Calculated properties

Within DFT (r2SCAN), KVCl6 (space group F-43m) is found to have an enthalpy of formation of -1.45 eV/atom.
TaVCo6 (space group Pmm2) was studied in MACE-MPA-0 (machine-learned potential), where its enthalpy of formation equals -0.12 eV/atom.
YSc2Si4 (space group Immm) was studied in hybrid DFT (HSE06), where its enthalpy of formation equals -0.79 eV/atom.
Within SOGGA, SnW2S8 (space group P-3m1) (remark: doubtful: it includes the strain energy of another functional's geometry) is found to have an enthalpy of formation of -0.02 eV/atom.
BaLaAgSe3 (space group P2_1/m) was studied in DFT (r2SCAN), where its enthalpy of formation equals -1.85 eV/atom.
Within r2SCAN+D3(BJ), SrZn4Ge3 (space group P4/mmm) is found to have an enthalpy of formation of -0.25 eV/atom.
Cu2Ge (space group Pnma) was studied in DFT (r2SCAN), where its enthalpy of formation equals 0.11 eV/atom.
Within PET-OMAD-S (machine-learned potential), OsTl2 (space group Fddd) (remark: doubtful) is found to have an enthalpy of formation of 0.89 eV/atom.